Simulation summary

crystal & space group & case & functional & remark & result \\
\hline
baddeleyite-type hafnium dioxide & - & pair made of the H interstitial and substitutional Nb on the Hf site, net spin 1 μB at charge -1 and 2 μB at charge -2, in a metastable form at charge -1 & r2SCAN & the pair isn't bound at some charges; the host also self-traps holes; such energies were too low in their lab check & vertical emission energy for recombination of a valence band hole with the defect in charge state -2 3.09 eV \\
β-trisilicon tetranitride & P6₃/m, No. 176 & Ta interstitial, net spin 2 μB at charge +1 and 1 μB at charge 0 & HISS & such values missed their lab check & vertical optical emission energy, conduction band to defect, charge +1 before capture 1.53 eV; vertical excitation energy from the defect level to the CBM, initial charge state 0 2.83 eV; vertical emission energy for recombination of a valence band hole with the defect in charge state 0 3.80 eV; Franck-Condon photoionization energy for hole release from charge +1 5.09 eV \\
elemental silicon (Si) & - & pair made of Bi at a substitutional site and Au at a substitutional site, net spin 3 μB at charge +1 and 2 μB at charge 0, in a metastable form at charge 0 & r2SCAN & the spin is unsure; a lower electronic state was found; such energies were too low in their lab check & vertical optical emission energy, conduction band to defect, charge +1 before capture 0.63 eV; Franck-Condon photoionization energy for hole release from charge +1 0.15 eV \\
gallium(III) phosphide (GaP) & - & substitutional Sb on the Ga site, net spin 0 μB at charge +2 and 1 μB at charge +1 & r2SCAN & such energies were too low in their lab check & vertical optical emission energy, conduction band to defect, charge +2 before capture 0.89 eV; vertical excitation energy from the defect level to the CBM, initial charge state +1 1.38 eV; vertical emission energy for recombination of a valence band hole with the defect in charge state +1 0.47 eV; Franck-Condon photoionization energy for hole release from charge +2 0.96 eV \\
monoclinic gallia & - & pair made of a Ga vacancy and substitutional S on the O site, on the Ga site with 4 O neighbours at a mean 1.84 Å and the O site with 3 Ga neighbours at a mean 1.87 Å, net spin 1 μB at charge 0 and 0 μB at charge -1 & HSE06 & the same atoms are lower as another defect; the host also self-traps holes; such energies were too low in their lab check & vertical emission energy for recombination of a valence band hole with the defect in charge state -1 1.75 eV \\
4H-carborundum & P6₃mc, No. 186 & pair made of substitutional Mg on the Si site and substitutional Be on the Si site, on the quasi-cubic site of Si and the quasi-cubic site of Si, net spin 0 μB at charge -2 and 1 μB at charge -3, in a metastable form at charge -3 & DD-r2SCAN & the spin is unsure; the pair isn't bound at some charges; such values missed their lab check & vertical optical emission energy, conduction band to defect, charge -2 before capture 1.38 eV; vertical excitation energy from the defect level to the CBM, initial charge state -3 2.25 eV; vertical emission energy for recombination of a valence band hole with the defect in charge state -3 1.25 eV; Franck-Condon photoionization energy for hole release from charge -2 2.12 eV \\
monoclinic zirconium oxide & - & substitutional As on the O site, on the O site with 3 Zr neighbours at a mean 2.09 Å, net spin 0 μB at charge +7 and 1 μB at charge +6 & HISS & it has rearranged away from the named sites; one charge is never the lowest (negative U); an unsure charge correction; the host also self-traps holes; such values missed their lab check & vertical emission energy for recombination of a valence band hole with the defect in charge state +6 0.54 eV; Franck-Condon photoionization energy for hole release from charge +7 5.24 eV \\
wurtzite AlN & P63mc & Ti on Al's site next to interstitial H, net spin 1 μB at charge +1 and 0 μB at charge 0, in a metastable form at charge +1 & DD-r2SCAN & one charge is never the lowest (negative U); such values missed their lab check & vertical optical emission energy, conduction band to defect, charge +1 before capture 3.57 eV; vertical excitation energy from the defect level to the CBM, initial charge state 0 5.96 eV; vertical emission energy for recombination of a valence band hole with the defect in charge state 0 0.69 eV; Franck-Condon photoionization energy for hole release from charge +1 3.08 eV \\
alpha-aluminium oxide & R3̄c, No. 167 & substitutional vanadium on the Al site, net spin 0 μB at charge +2 and 1 μB at charge +1 & HSE06 & such energies were too low in their lab check & vertical optical emission energy, conduction band to defect, charge +2 before capture 5.43 eV; vertical excitation energy from the defect level to the CBM, initial charge state +1 7.94 eV; vertical emission energy for recombination of a valence band hole with the defect in charge state +1 0.17 eV; Franck-Condon photoionization energy for hole release from charge +2 2.69 eV \\
ordered Hf₀.₅Zr₀.₅O₂ & Pc, No. 7 & zirconium–oxygen divacancy, on the O site with 2 Hf + 1 Zr neighbours at a mean 2.11 Å, net spin 1 μB at charge +1 and 0 μB at charge 0, in a metastable form at charge 0 & r2SCAN & such energies were too low in their lab check & vertical optical emission energy, conduction band to defect, charge +1 before capture 2.21 eV \\
indium gallium zinc oxide (InGaZnO₄) & P2/m, No. 10 & pair made of an O self-interstitial and substitutional Al on the Ga site, with its cations ordered, net spin 1 μB at charge +1 and 0 μB at charge 0 & HISS & such values missed their lab check & vertical optical emission energy, conduction band to defect, charge +1 before capture 1.18 eV; Franck-Condon photoionization energy for hole release from charge +1 2.86 eV \\
wurtzite ZnO & P63mc & P on O's site, net spin 1 μB at charge +2 and 0 μB at charge +1 & HISS & one charge is never the lowest (negative U); such values missed their lab check & vertical optical emission energy, conduction band to defect, charge +2 before capture 0.83 eV; vertical excitation energy from the defect level to the CBM, initial charge state +1 2.80 eV; vertical emission energy for recombination of a valence band hole with the defect in charge state +1 0.66 eV; Franck-Condon photoionization energy for hole release from charge +2 2.63 eV \\
rutile TiO2 & P42/mnm & Co on Ti's site, net spin 1 μB at charge 0 and 2 μB at charge -1, in a metastable form at charge -1 & HSE06 & the same atoms are lower as another defect; a lower electronic state was found; depends on the cell's size; such energies were too low in their lab check & vertical optical emission energy, conduction band to defect, charge 0 before capture 1.55 eV \\
quartz (silicon dioxide) & P3₂21, No. 154 & pair made of substitutional Zr on the Si site and substitutional S on the O site, net spin 1 μB at charge +3 and 0 μB at charge +2, in a metastable form at charge +2 & DD-r2SCAN & it has rearranged away from the named sites; an unsure charge correction; such values missed their lab check & vertical optical emission energy, conduction band to defect, charge +3 before capture 6.26 eV; vertical excitation energy from the defect level to the CBM, initial charge state +2 9.86 eV; vertical emission energy for recombination of a valence band hole with the defect in charge state +2 0.72 eV; Franck-Condon photoionization energy for hole release from charge +3 4.32 eV \\
bixbyite In2O3 & Ia-3 & Co on In's site, on the In site with 6 O neighbours at a mean 2.18 Å, net spin 3 μB at charge +1 and 4 μB at charge 0, in a metastable form at charge +1 & DD-r2SCAN & the host also self-traps holes; such values missed their lab check & vertical emission energy for recombination of a valence band hole with the defect in charge state 0 0.09 eV; Franck-Condon photoionization energy for hole release from charge +1 1.79 eV \\
hexagonal La2O3 & P-3m1 & Cr on La's site, net spin 3 μB at charge 0 and 4 μB at charge -1 & DD-r2SCAN & the host also self-traps holes; such values missed their lab check & vertical emission energy for recombination of a valence band hole with the defect in charge state -1 1.62 eV; Franck-Condon photoionization energy for hole release from charge 0 5.39 eV \\
wurtzite GaN & P63mc & Mg on Ga's site next to a vacancy of N, net spin 1 μB at charge +1 and 0 μB at charge 0 & DD-r2SCAN & one charge is never the lowest (negative U); such values missed their lab check & vertical optical emission energy, conduction band to defect, charge +1 before capture 1.64 eV; vertical excitation energy from the defect level to the CBM, initial charge state 0 3.51 eV; vertical emission energy for recombination of a valence band hole with the defect in charge state 0 0.18 eV; Franck-Condon photoionization energy for hole release from charge +1 2.05 eV \\
magnesia (MgO) & - & O vacancy, net spin 0 μB at charge +2 and 1 μB at charge +1 & DD-r2SCAN & such values missed their lab check & vertical optical emission energy, conduction band to defect, charge +2 before capture 3.67 eV; vertical excitation energy from the defect level to the CBM, initial charge state +1 6.30 eV; vertical emission energy for recombination of a valence band hole with the defect in charge state +1 2.32 eV; Franck-Condon photoionization energy for hole release from charge +2 4.95 eV \\
zinc-blende GaAs & F-43m & C on As's site next to a vacancy of Ga, net spin 1 μB at charge -1 and 2 μB at charge -2, in a metastable form at charge -1 & HSE06 & may be a broken-symmetry spin state; the pair isn't bound at some charges; such energies were too low in their lab check & vertical optical emission energy, conduction band to defect, charge -1 before capture 0.80 eV; Franck-Condon photoionization energy for hole release from charge -1 0.55 eV \\
rhombohedral lanthanum aluminum oxide & - & La vacancy, net spin 2 μB at charge -1 and 1 μB at charge -2 & HSE06 & such energies were too low in their lab check & vertical optical emission energy, conduction band to defect, charge -1 before capture 3.60 eV; Franck-Condon photoionization energy for hole release from charge -1 1.86 eV \\